[HSE06] CuAlGeTe₄ in I-4: computed lowest direct bandgap = 1.46 eV, ρ = 5.37 g/cc, energy above the lowest-energy combination of other phases = 6 meV/atom
[HSE06] HgIn₄P₄S in R3m: computed lowest direct bandgap = 1.17 eV
[HSE06] Sr₄V₄O₁₁ in C2: computed lowest direct bandgap = 2.74 eV, computed fundamental gap including spin–orbit effects = 2.64 eV
[HSE06] RbK₂TbV₂O₈ in P-3m1 (remark: 4f levels left out): computed lowest direct bandgap = 5.10 eV, computed fundamental gap including spin–orbit effects = 4.96 eV